{"formula": "Zr₂PtSe₃STe₂", "sg": "Cm, no. 8", "xc": "r2SCAN+D3(BJ)", "atomic volume [Å³/atom]": 25.3}
{"formula": "calcium peroxide", "sg": "C2/c, no. 15", "xc": "mBEEF", "atomic volume [Å³/atom]": 12.9}